Simulation summary

Within r2SCANh, CuAg3Cd2I8 [C2] (remark: doubtful: it includes the strain energy of another functional's geometry) is found to have a mixing enthalpy with respect to I$\bar{4}$2m Ag$_{2}$CdI$_{4}$ and I$\bar{4}$2m Cu$_{2}$CdI$_{4}$ of 1.184 meV per atom.